At the r2SCAN level, corundum (Al2O3) shows a d_Al–O (3 nearest O) of 1.85 Å, a longitudinal force constant ΦL(Al–O) for the 3 O atoms nearest to Al of 6.7 eV/Å², a distance from Al to each of its 4th through 6th closest O neighbors of 1.97 Å and a bond-stretching force constant k between Al and its 4th through 6th closest O atoms of 1.5 eV/Å².

According to r2SCAN, Al_Hf in baddeleyite-type HfO2 (net charge -1 e) has a nearest-neighbor Al–O distance of 1.85 Å, an Al–O stretching force constant for the nearest O atom of 5.9 eV/Å², an Al–O distance to the 2nd nearest O atom of 1.93 Å, an Al–O stretching force constant for the 2nd nearest O atom of 2.5 eV/Å², a separation between aluminum and its 3rd closest neighbouring oxygen atom of 1.95 Å and an Al–O bond-stretching force constant k (3rd closest O atom) of 1.1 eV/Å².